Calculations on Hf₂N₂Ta [R3̄m] with HSE06 yield a theoretical band gap of 0.00 eV.
With rVV10, we obtain for N₄Sc₅ [R3̄m] a lowest optical phonon at the zone centre (negative if imaginary) of 93.30 cm⁻¹.
Calculations on IrSiTa [F4̄3m] with HSE06 yield a formation energy of -0.94 eV per atom.
Calculations on CoPdZr₄ [P4/mmm] with WC yield a net magnetic moment of 0.11 μB per atom.
With r2SCAN, we obtain for Ag₂BrH₆IN₂ [Pm] a mean distance from Br to its 4 nearest neighbours of 2.665 Å and a mean distance from I to its 4 nearest neighbours of 2.771 Å.
With BEEF-vdW, we obtain for MoNbRuTi [F4̄3m] a density of states within about 0.2 eV of the Fermi level of 0.807 states/eV per atom and a mean Fermi velocity of 3.940 10⁵ m/s.
With r2SCAN, we obtain for La3Y3InGa2Ge3 [C2] (+3% biaxial strain in the (001) plane) a longest distance from Ge to its first shell of neighbours of 2.841 Å and a strain normal to the (001) plane of -1.556 %.
With LDA, we obtain for GeSbSe₃ [R3̄] a volume of 24.9 Å³ per atom.
Calculations on Cl₂HfS₂ [P1̄] with rVV10 yield a hole mass (harmonic mean over directions) of 2.099 m_e, a shear modulus (Hill average) of 15.10 GPa, a Young's modulus (Hill average) of 38.50 GPa, a highest zone-centre vibration of the computed cell of 513.2 cm⁻¹ and a Poisson's ratio (Hill average) of 0.275.
With mBEEF, we obtain for FH₇MgSrZn₂ [Amm2] (remark: doubtful: it includes the strain energy of another functional's geometry) a formation energy of -0.43 eV per atom.
With PBEsol, we obtain for CHf₂N₃Nb₂ [P4/mmm] a density of states within about 0.2 eV of the Fermi level of 0.404 states/eV per atom, a shear modulus (Hill average) of 175.2 GPa, a Young's modulus (Hill average) of 440.4 GPa, an elastic constant C11 of 695.5 GPa, an elastic constant C12 of 103.3 GPa and an elastic constant C13 of 121.7 GPa.
With PBEsol, we obtain for N₃Ta₂Ti [P6̄2c] a volume of 10.9 Å³ per atom.